First-principles data

1. HoB in R-3m: r2SCAN+D4 density 8.85 g/cc, energy relative to competing phases 56 meV atom⁻¹, density of states at the Fermi level 0.60 per eV per atom
2. SrNi3 in R-3m: DFT-r2SCAN density 7.11 g/cc, energy relative to competing phases 76 meV atom⁻¹, energy of cohesion 3.88 eV/atom, density of states at the Fermi level 0.74 per eV per atom